Simulation summary

formula & system & functional & remark & avg. O bond length (O CN = 2, positive polar face) [angstrom] & average Bader charge on O atoms bonded to 2 cations at the positively polarized surface [e] \\
\hline
slab model of the orthorhombic Pca21 ZrO$_2$ (011) surface (free-standing, 6 cation layers) & c as the polar axis, uptake of 3 H$_2$O per surface plus transfer of 1 H⁺ from the positive to the negative surface, cell area 38 Å² & r²SCAN+rVV10 & not checked against measurements & 2.01 & -1.28 \\